First-principles data

- pristine RuAl(110), C atom (bonded to H and 2 C, and to Ru of the surface; one of 4 alike) of intact adsorbed MgCp2, coverage = 1.00/nm2: PBEsol ΔSCF on r2SCAN+rVV10 geometries (remark: its lab check passed, but had no case like this; partly dissociated, with a bond stretched by over 18%; at best metastable, as a reacted form is lower) core-level C 1s binding energy (from the Fermi level, calibrated to one measured line) 284.07 eV
- wurtzite aluminum nitride, Y at the Al position neighboring Si at the Al position, charge 0, spin 1/2, about C1 symmetry, nucleus: Y with 5 N at 2.15 to 2.92 Å, part of the defect, 2.96 Å from the atom with the most spin: hybrid DFT (HSE06) (remark: the isotropic part lacks core polarization) isotropic ⁸⁹Y hyperfine coupling a -28.5 MHz, axial ⁸⁹Y hyperfine coupling b (A∥ = a + 2b) -10.2 MHz
- rutile TiO2 (space group P42/mnm), Pt on Ti's site, net spin 2 μB at charge +2 and 1 μB at charge +1: DD-r2SCAN + one-dimensional multiphonon theory with HSE06 coupling (remark: the spin is unsure; depends on the cell's size; the host also self-traps holes; such values missed their lab check badly, and real capture can be far faster) direct multiphonon capture cross-section at 300 K (hole capture at charge +1) 2.6e-15 cm²
- hydroxylated cubic bixbyite Y₂O₃(111) (3.1 bridging OH/nm²), surface Y atom (bonded to 6 O, and to Cl of the adsorbate; 1.4 Å below the adsorbate-free surface's top heavy atom) beside the adsorbed product of the step O-H* + TiCl4 → O-TiCl3* + HCl, coverage = 0.52/nm2: r2SCAN ΔSCF on r2SCAN+rVV10 geometries (remark: its lab check passed, but had no case like this; its calibration, in a metal, may not carry over; the product may have lower forms; less sure for a transition metal in a compound) core-level Y 3d5/2 binding energy (from the vacuum level of the adsorbate-free surface, calibrated to one measured line) 160.57 eV